formula & symmetry & case & method & remark & result \\
\hline
orthorhombic Sn$_{2}$Au & Pnnm & - & HSE & - & lowest optical phonon at the zone centre (negative if imaginary) 46.96 cm⁻¹ \\
tetragonal MnBaPF & P4/nmm & - & HSE & - & lowest optical phonon at the zone centre (negative if imaginary) 66.29 cm⁻¹ \\
solid hydrogen peroxide (HO) & - & biaxially strained by +0.8% in the (110) plane & PET-OMat-S+D3(BJ) (machine-learned potential) & - & lowest optical phonon at the zone centre (negative if imaginary) 101.4 cm⁻¹ \\
L10 CoPt & P4/mmm & -2.4% uniaxial strain along [110] & r²SCAN & - & lowest optical phonon at the zone centre (negative if imaginary) 140.1 cm⁻¹ \\
monoclinic In$_{4}$TeSe$_{2}$S & Cm & biaxially strained by -3% in the (100) plane & HSE06+D3(BJ) & - & lowest optical phonon at the zone centre (negative if imaginary) 40.63 cm⁻¹ \\
monoclinic AlZnCo$_{3}$Ca & P2/m & - & PET-OMat-S (machine-learned potential) & - & lowest optical phonon at the zone centre (negative if imaginary) 125.9 cm⁻¹ \\
tetragonal SnInCu$_{2}$Ag$_{2}$ & I4mm & in the unit cell of Pd$_{2}$Cu$_{2}$InSn & r²SCAN & - & lowest optical phonon at the zone centre (negative if imaginary) 67.90 cm⁻¹ \\
monoclinic BiAu$_{2}$In & Pm & - & HSE & doubtful: it relaxed to a cell whose proportions differ from the given one's by over 8% & lowest optical phonon at the zone centre (negative if imaginary) 36.21 cm⁻¹ \\
GaSb4As5 & Cm & - & PET-MAD-S 1.6 (machine-learned potential) & - & lowest optical phonon at the zone centre (negative if imaginary) 21.15 cm⁻¹ \\
monoclinic PbCs$_{2}$Br$_{4}$ & C2/m & - & r²SCAN & - & lowest optical phonon at the zone centre (negative if imaginary) 34.32 cm⁻¹; mean electronic relative permittivity 3.350; long-wavelength refractive index (mean over directions) 1.830 \\
tetragonal Zn$_{3}$BeO$_{4}$ & I$\bar{4}$2m & - & GGA-PBEsol & - & lowest optical phonon at the zone centre (negative if imaginary) 138.2 cm⁻¹ \\
tetragonal PtCs$_{2}$F$_{4}$Cl$_{2}$ & I4/mmm & - & WC & - & lowest optical phonon at the zone centre (negative if imaginary) 41.49 cm⁻¹ \\